| crystal | space group | system | functional | result |
|---|---|---|---|---|
| cubic LiTaRuSi(110) surface | F-43m | thickness t = 19.1 Å | r²SCAN+SOC | workfunction 3.61 eV |
| rhombohedral K4BeP2 | R-3m | - | HSE06 hybrid DFT | theoretical minimum direct energy gap 1.845 eV |